When BaPdS2 (space group Cmcm) is calculated with DFT-r2SCAN, the ρ_calc is 4.94 g/cm3, the energy relative to competing phases is 6 meV atom⁻¹ and the energy of cohesion is 4.44 eV per atom.